First-principles data

[r²SCAN] Cd₄Bi₆ICl in No. 5: avg. NN distance at the Bi site (2 neighbors) = 2.922 Å